Computed values

MeOH adsorbed on GaN(0001), with three Cl for every four top Ga atoms, coverage 0.95 per nm², intact
functional: ωB97M-V//r²SCAN+rVV10
remark: not checked against measurements; the slab has an unscreened polarization field; at best metastable, as a reacted form is lower in r2SCAN+rVV10
adsorption energy (negative if bound): -0.68 eV

one Br atom on a free-standing h-BN sheet one atomic layer thick with a hole made by removing one six-membered ring, its 6 edge atoms each bearing a single H
functional: r²SCAN+rVV10
remark: r2SCAN+rVV10 missed the one such barrier measured; the atom probably desorbs more easily than it passes
through-sheet diffusion barrier measured from the landing position: 1.40 eV

In-Zn-O in the amorphous phase (In:Zn at. ratio 2:1), In atom (bonded to 5 O at 2.04 to 2.33 Å), defect-free, quenched sample 3
functional: LAK on r²SCAN geometries
remark: such values missed their lab check, which had only other elements; a learned potential made the glass
¹¹⁵In quadrupolar coupling constant C_Q: -237 MHz

SnSSe over ZrS2 (Se, Sn and S planes from the bottom up) under AbC AcB-to-AbC BaC sliding, sites lettered from the bottom, anions in capitals, strained to a common lattice
functional: r²SCAN+rVV10
remark: not checked against measurements
unit cell length a: 3.706 Å
in-plane strain ε_xx = ε_yy of the ZrS2 layer: 0.79 %
biaxial lattice strain of the SnSSe layer (Se-Sn-S upward from the bottom): -0.81 %
magnitude of the vacuum-level difference across a freestanding SnSSe layer on this lattice: 0.303 V
change in electrostatic potential difference across the slab (vacuum above minus vacuum below): -49.3 mV
reversible 2D polarisation P_⊥ (half the absolute change in perpendicular dipole moment per unit area): 0.218 pC/m

interstitial O near SiO2-covered polar faces of GaN, 3.0 Å into the GaN from interface 1, the Ga face, (0001), of GaN against SiO2, bonded to 4 Ga at charge +2, bonded to 3 Ga + 1 N at charge 0
functional: HISS
remark: one site in one model; includes a wider rearrangement of the stack; the defect moves or rebonds away from this site; the same calculation in HSE06 missed its lab check
defect transition level (+2/+1) above E_V of GaN: 1.76 eV
defect transition level (+1/0) above E_V of GaN: 2.77 eV

magnesium-doped Hf0.25Zr0.75O2, antipolar orthorhombic phase (Pbca), 3.12% of cation sites doped, 1.56% of oxygen sites vacant as compensation, stress-free, one quasi-random Zr24Hf7MgO63 cell
functional: r2SCAN
remark: not checked against measurements
energy difference from the polar Pca2_1 phase, E − E(Pca2_1): -8.6 meV per formula unit

amorphous SiO2 with a surface OH density of 4.1 nm⁻², etch step (*O)SiF3 + HF(g) + MeOH(g) → *OH + CH3OH(g) + SiF4(g) (HF breaking the last Si-O back bond, with MeOH as the proton's relay; once the site has reacted with 2 HF), at the Si that starts bonded to F at 1.56, F at 1.57, F at 1.57 and O at 1.60 Å, whose 1.60 Å bond breaks, 1.45 nm² cell
functional: r²SCAN+rVV10
remark: not checked against measurements; one patch of a glass that a learned potential made; one site of one small amorphous model; the surface is metastable, as it has a lower form
E_coads (both molecules before reaction, negative when bound): -1.40 eV
ΔE (separated reactants → separated products): 0.11 eV
E(separated products) − E(separated reactants) at the best site found: -0.20 eV
reaction energy ΔE_r (free reactants to adsorbed products, desorption excluded): -1.06 eV

H/Si0.5Ge0.5(100)-(2×1) at a coverage of one H on each dimer atom, etch step (*Ge)(*Si)SiF2 + HF(g) + H2O(g) → (*Ge)SiF3 + *SiH + H2O(g) (HF breaking the Si-Si back bond, with H2O as the proton's relay; once the site has reacted with 1 HF), at the Si that starts bonded to F at 1.60, F at 1.61, Si at 2.35 and Ge at 2.39 Å, whose 2.35 Å bond breaks, 1.22 nm² cell
functional: HSE06-D3(BJ)//r²SCAN+rVV10
remark: r2SCAN+rVV10 missed its lab check on barriers; a lower path may exist; one random arrangement of the alloy
activation barrier relative to the adsorbed reactants: 1.36 eV
E_TS (relative to separated reactants): 0.62 eV
backward barrier from the surface-bound products: 1.80 eV

amorphous InGaZnO4 with 6.9 OH/nm², band of the Si-Cl stretch of Cl bonded to Si (mixed with the skeletal bend at Si bonded to Cl, two O and Si; the lower in wavenumber of 2 such; one mode per cell) at the reacting site after the step O-H* + O-Si(SiCl3)Cl2* → (O)2Si(SiCl3)Cl* + HCl (earlier: Si2Cl6 binds at O-H and loses Cl as HCl; SiCl3 = trichlorosilyl), 1.2 nm² cell
functional: r²SCAN+rVV10
remark: not checked against measurements; one small patch, and a learned potential made the glass; the product may have lower forms
integrated IR absorption intensity per cell, polarised along the surface normal: 1.6 km/mol

monolayer of Ga2SSe2 adopting the α-In2Se3 structure, layer sequence Se–Ga–S–Ga–Se from top to bottom, uniform polarization reversal at fixed lattice
functional: r2SCAN
remark: not checked against measurements
ΔE_sw: 8.78 meV per 5-atom cell

solid V(S2CNEt2)3, molecular crystal, space group P21/c, 4 formula units per primitive cell
functional: PBE0-D4//rev-vdW-DF2
remark: the same calculation in rev-vdW-DF2 missed its lab check on differences between like compounds
sublimation energy excluding zero-point and thermal contributions: 181.7 kJ mol⁻¹
subl. enthalpy (298 K, ΔE_static − 2RT approximation): 176.8 kJ mol⁻¹
ΔE_disp (D4 part of the static sublimation energy): 185.5 kJ mol⁻¹

hydroxylated (-111) surface of monoclinic HfO2 with 2.3 terminal OH/nm² and 2.3 bridging OH/nm², band of the skeletal bend at S bonded to C and three O (mixed with the bend of OH bonded to two Hf; the higher in wavenumber of 2 such; 4 modes per cell) at the reacting site after the step OH* + MeSO3H → O3SMe* + H2O, 1.3 nm² cell
functional: r²SCAN+rVV10
remark: such values missed their lab check in r2SCAN+rVV10; the product may have lower forms
intensity-weighted centroid of the harmonic frequencies: 532 cm^-1
vibrational wavenumber in the harmonic approximation with hydrogen exchanged for deuterium: 511 cm^-1

tetragonal SrTiO3(001) surface with TiO2 termination, bare to begin with, plus 14.9 adsorbed HCl per nm², reaction HCl(g) → HCl(surface, split or whole), 1.21 nm² cell
functional: r²SCAN+rVV10
remark: not checked against measurements; a rebuilt layer, which a real surface needn't reach
mean reaction energy between zero coverage and this coverage: -1.03 eV
average ΔE of reaction over the coverage range from 9.9 per nm² to the present coverage: -0.52 eV

V_Ga close to the coherent Al0.25Ga0.75N/GaN(0001) heterointerface, Al0.25Ga0.75N strained to GaN, 6.2 Å into the GaN from interface 1, the Ga face, (0001), of GaN against Al0.25Ga0.75N, at a site bonded to 4 N
functional: r2SCAN
remark: one site in one model; the defect moves or rebonds away from this site; the same calculation in HSE06 missed its lab check
defect transition level (+3/0) above E_V of GaN: 0.12 eV

In-Zn-O in the amorphous phase (In:Zn at. ratio 1:5), Zn atom (bonded to 4 O; 2.40 Å from the defect) at interstitial H (charge +1; as a hydroxyl; nearest metals Zn at 2.2 Å, Zn at 2.3 Å, Zn at 2.4 Å, Zn at 2.5 Å and Zn at 2.6 Å)
functional: LAK on r²SCAN geometries
remark: such values missed their lab check; a learned potential made the glass
⁶⁷Zn NMR quadrupolar coupling parameter C_Q: -19.2 MHz

α-Al2O3 [No. 167], Tc at the Al position, charge +1, spin 3/2, about C3 symmetry, nucleus: Al with 6 O at 1.85 to 1.97 Å, 3.3 Å from the atom with the most spin, mean of 3 alike
functional: DD-PBE0 on HSE06 geometries
²⁷Al C_Q: 1.57 MHz
atomic spin population (Voronoi partitioning): 0.004 electrons

cubic Y2O3 [Ia-3], Si on Y's site next to interstitial O, in its lowest form at each charge
functional: r2SCAN
remark: not checked against measurements
trace of the relaxation volume tensor for q = +1, E_F at the VBM: -3.6 Å3
Ω_rel for q = +1 with E_F at the conduction-band minimum: 0.8 Å3
(dE_f/dε_∥)_min over orientations, (001) biaxial strain, tension positive, q = +1, E_F = E_VBM: 20 meV/%
largest (most positive) strain derivative of the formation energy among defect orientations, (001) biaxial tension, charge state +1, Fermi level at the valence band maximum: 48 meV/%
strain sensitivity of the defect formation energy under [110] uniaxial tensile stress, signed minimum over orientations (q = +1, Fermi level at VBM): -32 meV/%
upper limit over orientations of the formation energy vs. tensile strain slope, uniaxial stress along [110], charge +1, Fermi energy at the valence band edge: 57 meV/%

Si-N bond breaking by H2O in the water-solvated SiF3-NHBH2 cluster model of SiBN, 3 further explicit waters, in pure water, associative path
functional: DLPNO-CCSD(T)/CBS//B3LYP-D4 plus ωB97M-V/SMD solvation
remark: this method missed its lab check; in ωB97M-V/SMD it lies below a neighboring minimum, so is no barrier from that side
ΔG(separated reactants → Si-N cleavage TS3) at 25 °C: 18.6 kJ mol⁻¹

clean C54-TiSi2(001), Ta atom (in F4Ta; bonded to 4 F, and to 2 Si of the surface) of reacted TaF5 (split into F4Ta (on Si and Ti) and F (on Ti)), coverage 0.64 per nm²
functional: r²SCAN ΔSCF on r²SCAN+rVV10 geometries
remark: not checked against measurements; the thin slab distorts; the surface is metastable, as it has a lower form; other products may be lower; less sure for a transition metal in a compound
XPS chemical shift of Ta 4f7/2 vs. Ta bonded to 5 F in TaF5(g) (adsorbate-free surface work function added): -7.68 eV
tantalum 4f7/2 chemical shift (initial-state part, relative to tantalum bonded to 5 F in TaF5 vapour, after adding the work function of the surface without adsorbates): -3.31 eV
final-state (FS) term of the Ta 4f7/2 CLS (ref. Ta bound to 5 F in TaF5 gas, adsorbate-free surface WF added): -4.37 eV

HfZrO4 [Pc], Pt on Hf's site, polar orthorhombic phase, Hf and Zr in alternate (001) planes, charge +1, spin 1/2, about C1 symmetry, nucleus: Zr with 7 O at 2.01 to 2.38 Å, 2.38 Å from the atom with the most spin
functional: HSE06
atomic spin population (Voronoi partitioning): -0.006 electrons
atomic s spin population ρ_s (PAW sphere): -0.001 electrons
d contribution to the site's PAW-sphere spin magnetisation: -0.004 electrons

non-crystalline In–Ga–Zn oxide with [In]:[Ga]:[Zn] = 10:1:1, O atom (bonded to 4 In; 3.83 Å from the defect) at an O vacancy holding two H (charge +2; as one H on metal and a hydroxyl; the missing O was bonded to 2 In and 1 Ga; nearest metals Ga at 1.8 Å, In at 2.0 Å, In at 2.3 Å, In at 3.2 Å and In at 3.5 Å)
functional: r2SCAN
remark: such values missed their lab check; a learned potential made the glass
¹⁷O quadrupolar coupling constant C_Q: 3.15 MHz
η (EFG): 0.64

H-passivated Si(100)-2×1 (one H on every dimer atom) after an uptake of 5.1 HF/nm², recoil ejection of SiF3 from the surface, kick along the outward normal to the group SiF3 as a whole, which has 1 Si-Si bond to the surface and whose Si lies 1.48 Å below the highest atom, 1.18 nm² cell at 0 K
functional: r2SCAN
remark: Bader's method divides the host's own bonds unreliably
Bader charge on the kicked Si atom before the kick: 2.12 e
avg. Bader charge (bonded Si neighbors, pre-kick): 0.81 e

TiTaN2 [I41/amd], Fe on Ti's site, an ordered alloy
functional: RPBE on r²SCAN geometries
remark: not checked against measurements
defect formation energy of dissolved Fe, chemical potentials fixed by bulk Fe and bulk Ti: 3.19 eV

intermetallic RuAl [No. 221], W diffusion via vacancies, starting from W on Ru's site and a vacancy of Ru, whose lowest pair has W moved to Al's site
functional: r2SCAN
net atomic charge of W from Bader analysis, lowest-energy state: 0.51 e
m_W, lowest-energy state: 0 μ_B
ground-state relaxation volume: 3.4 Å3
d_min(W-Ru) in the lowest-energy configuration: 2.49 Å
d_min(W-Al) in the lowest-energy configuration: 2.73 Å